{"compound": "Ag", "space_group": "Fm-3m", "system": "Al on Ag's site at the coherent twin boundary on (111)", "method": "r2SCAN (VASP)", "remark": "not checked against measurements", "segregation energy (on the site nearest the fault plane, negative if bound) [eV]": -0.020}
{"compound": "gold", "space_group": "Fm-3m", "system": "tin on a gold site at a coherent twin boundary (CTB) on (111)", "method": "RPBE on rescaled r2SCAN geometries (VASP)", "remark": "not checked against measurements", "segregation energy (on the site nearest the fault plane, negative if bound) [eV]": -0.039}
{"compound": "cadmium selenide", "space_group": "P6_3mc", "system": "Br substituting for Se at the I2 intrinsic stacking fault on (0001), net charge +1 e", "method": "HSE06 on r2SCAN geometries (VASP)", "remark": "not checked against measurements; uncertain by about 0.01 eV from the potential step across the fault", "segregation energy (on the site nearest the fault plane, negative if bound, from the side of the polar fault on which the guest's energy is lower) [eV]": 0.021, "segregation energy (on the lowest site near the fault, negative if bound, from the side of the polar fault on which the guest's energy is lower) [eV]": -0.003}
{"compound": "substitutional Cu replacing one N atom at a depth of 2.1 Å beneath the TiN(100) surface", "method": "BEEF-vdW on rescaled rev-vdW-DF2 geometries", "remark": "the same calculation in rev-vdW-DF2 missed its lab check on pure metals; reference state: run without spin, though it may be magnetic", "segregation energy (from the like site 4.3 Å deep, negative if this site is favored) [eV]": 0.08}
{"compound": "HfN", "space_group": "Fm-3m", "system": "Ge on Hf's site at the coherent twin boundary through the cations on (111)", "method": "PBEsol on r2SCAN geometries", "remark": "not checked against measurements; the reference site may not be converged", "segregation energy (on the site nearest the fault plane, negative if bound) [eV]": 0.073}
{"compound": "platinum", "space_group": "Fm-3m", "system": "He interstitial at the (111) ISF", "method": "RPBE on r2SCAN geometries", "remark": "not checked against measurements", "segregation energy (on the lowest site in the fault, negative if bound) [eV]": -0.696}
{"compound": "substitutional S at the Si site 0.4 Å below the Sc-terminated ScSi(010) surface", "system": "axis convention c < a < b, S does not stay on the substitutional site", "method": "r2SCAN+rVV10 on rescaled rev-vdW-DF2 geometries", "remark": "the same calculation in rev-vdW-DF2 missed its lab check on pure metals; reference state: run without spin, though it may be magnetic", "segregation energy (from the like site 5.4 Å deep, negative if this site is favored) [eV]": -1.37}